compound, symmetry, case, functional, remark, calculated minimum direct band gap [eV]
LiN₃ (lithium azide), R3̄m, "+2.25% shear, axes [0001] and [11̄00]", evGW0@r2SCAN, "doubtful: the step to a band edge, which was taken from another method's bands, may not hold here", 8.005